Calculated properties

PBEsol predicts that tetragonal Zr<sub>4</sub>Ag<sub>3</sub>In [P4/mmm] has a minimum optical phonon frequency ω<sub>min</sub> at the Γ point (imaginary modes negative) of 91.55 1/cm, a phonon-limited in-plane resistivity ρ<sub>ab</sub> at 300 K of 21.43 uOhm cm, a phonon contribution to the c-axis resistivity at 300 K of 40.03 uOhm cm, a λ<sub>ep</sub> of 0.593 and a mean free path l<sub>e</sub> of conduction electrons at 300 K of 4.159 nm.